* Na<sub>2</sub>BaO (P4/nmm): r²SCAN+rVV10 volumetric mass density 2.55 g/cc, formation energy with respect to competing phases 200 meV/atom, atomization energy per atom 3.05 eV per atom, D(E<sub>F</sub>) 0.26 per eV per atom